Calculated properties

Crystal & Symmetry & System & Functional & Abbe number \\
\hline
GePO2F5 & C2, no. 5 & gap: HSE06, wavelength: 589, thickness: 500 & an independent-particle absorption spectrum (r2SCAN, shifted to HSE06's gap) & 92.4 \\
NaRhO$_{2}$ & Fd$\bar{3}$m, no. 227 & gap: G0W0, wavelength: 589, thickness: 500 & an independent-particle absorption spectrum (r2SCAN, shifted to G0W0's gap) & 11.6 \\
PbZrO3 & R3c & gap: HSE06, wavelength: 589, thickness: 500 & an independent-particle absorption spectrum (r2SCAN+rVV10, shifted to HSE06's gap) & 22.7 \\
LuCuS$_{2}$ & Pnma, no. 62 & gap: HSE06, wavelength: 589, thickness: 500 & an independent-particle absorption spectrum (r2SCAN+rVV10, shifted to HSE06's gap) & 10.3 \\